Calculated properties

| compound | space group | case | method | remark | me* [m_e] |
|---|---|---|---|---|---|
| Al2SSe | P-6m2 | - | r2SCAN+D4 | - | 0.52 |
| trigonal In9Al2GaTe3Se9 | P31m | - | PBE+D3(BJ) | doubtful: the gap is so narrow that the bands may be inverted | 0.06 |
| monoclinic Sn2S3Se | Pm | two-dimensional structure, 2 monolayers | DFT (LDA) | - | 0.36 |
| monoclinic Bi4Sb4Se5STe6 | Pm | - | PBE+D3(BJ) | doubtful: the gap is so narrow that the bands may be inverted | 0.19 |
| Ti4PdPt3Sn3Si | R3m | - | DFT (r2SCAN) | - | 1.36 |
| ScInSi2O7 | C2 | - | DFT-PBE | - | 0.55 |
| orthorhombic LaYZr2O7 | Imma | - | DFT-PBE | - | 0.79 |
| orthorhombic stannous selenide | Pnma | - | DFT (LDA) | - | 0.14 |
| Pb3S2Se | C2/m | - | DFT-PBE | doubtful | 0.15 |
| monoclinic magnesium metagermanate (MgGeO3) | C2/m | - | mBJ | - | 0.45 |
| Sr2CaMgF8 | I4/mmm | - | DFT-PBE | - | 0.56 |
| rhombohedral CsKSBr3I3 | R3m | - | DFT (LDA) | doubtful | 0.21 |
| monoclinic SnGeSSe | Pm | two-dimensional structure, 4 monolayers | optB86b-vdW | doubtful | 0.32 |
| rhombohedral SnGeSeTe | R3m | - | DFT-PBEsol | doubtful: the gap is so narrow that the bands may be inverted | 0.10 |
| In3GaSe3S | Pm | sheet, 2 layers | r2SCAN+rVV10 | - | 0.18 |
| monoclinic Cd3TeSSe | Cm | - | DFT-PBE | - | 0.07 |
| rhombohedral MgZnHfSnO6 | R3 | - | DFT-PBEsol | - | 0.33 |
| orthorhombic InAlO3 | Imma | - | DFT-PBEsol | - | 0.27 |
| KRb3H4 | Pm-3m | - | DFT-PBE | - | 0.48 |
| In6Se3TeS2 | Cm | - | r2SCAN+rVV10 | - | 0.13 |
| MoSeTe | P63mc | sheet, 1 layer | DFT (r2SCAN) | - | 0.57 |
| 6R-PbI2 | R-3m | sheet, 3 layers | PBE+D3(BJ) | - | 0.26 |
| Li4Mn3FeAs4O16 | Pm | - | DFT-PBE | not the ground state; doubtful: the gap is so narrow that the bands may be inverted | 0.43 |
| monoclinic InGaScAlO6 | Cm | - | mBJ | - | 0.45 |
| rhombohedral antimony(III) iodide | R-3 | two-dimensional structure, 1L | DFT (LDA) | - | 0.41 |
| triclinic Si2AsP3O14 | P1 | - | DFT-PBE | - | 0.74 |
| monoclinic Y3ScSi6N8O6 | Cm | - | DFT (LDA) | - | 1.09 |
| tetragonal Rb2SnBr5Cl | I4mm | - | DFT-PBE | - | 0.41 |
| W2S3Se | Cm | sheet, 3 layers | PBE+D3(BJ) | doubtful | 0.50 |
| gamma-gallium monoselenide | R3m | two-dimensional structure, 2 monolayers | GLLB-SC | - | 0.16 |
| triclinic In3Al2As4Sb | P1 | - | DFT-PBEsol | doubtful: the gap is so narrow that the bands may be inverted | 0.03 |
| SnPtS2Se2 | P2/m | - | DFT (LDA) | - | 0.52 |